β-alumina (NaAl11O17): calculated and measured properties

### Young's modulus
| source | value | notes |
|---|---|---|
| HSE | 196 GPa | calculated |
| HSE06+D3 | 195 GPa | calculated |
| optB88-vdW | 181 GPa | calculated |
| AM05 | 185 GPa | calculated |
| PBE+D3 | 179 GPa | calculated |
| MS2 | 195 GPa | calculated |
| revPBE | 176 GPa | calculated |
| RPBE | 174 GPa | calculated |
| optB86b-vdW | 181 GPa | calculated |
| r2SCANh | 199 GPa | calculated |
| vdW-DF3-opt2 | 181 GPa | calculated |
| BEEF-vdW | 177 GPa | calculated |
| PBE0 | 196 GPa | calculated |
| LAK | 198 GPa | calculated |
| experiment | 210 GPa | β-Al2O3 |